DFT results

Calculations on interstitial O near the interface of Al2O3 on As-terminated In0.5Ga0.5As(001) (0.4 Å into the In0.5Ga0.5As from interface 1, the upper As-terminated (001) face of In0.5Ga0.5As against Al2O3, bonded to 3 Al at charge 0, bonded to 3 Al at charge -2) with HISS (remark: one site in one model; shallow levels aren't counted; the defect moves or rebonds away from this site; its depth differs with its charge) yield a stable charge with the Fermi level at the VBM of In0.5Ga0.5As of -1 e and a stable charge with the Fermi level at the CBM of In0.5Ga0.5As of -2 e.